DFT results

clean Au(111), ordered monolayer of the sulfonic acid C8H18O3S (R-SO3H → RSO3* + ½ H2, R = octyl) | BEEF-vdW on rev-vdW-DF2 geometries (remark: this kind of calculation missed its lab check; without the herringbone reconstruction) | SAM packing density with the lowest energy per adsorbate (3.43 vs 3.92 vs 4.58): 4.58 molecules/nm²
clean Ag(111), ordered monolayer of the alcohol C10H5F17O (R-OH → RO* + ½ H2, R = 1H,1H,2H,2H-perfluorodecyl) | r2SCAN+rVV10 on rev-vdW-DF2 geometries (remark: this kind of calculation missed its lab check) | SAM packing density with the lowest energy per adsorbate (2.32 vs 2.78 vs 3.47): 2.78 molecules/nm²
clean Ta(110), ordered monolayer of the carboxylic acid C5H10O2 (R-COOH → RCOO* + ½ H2, R = butyl) | optB88-vdW on rev-vdW-DF2 geometries (remark: this kind of calculation missed its lab check; at one density or more, a carboxylate has bent over, and binds through its carbon too) | SAM packing density with the lowest energy per adsorbate (3.72 vs 4.35 vs 5.21): 3.72 molecules/nm²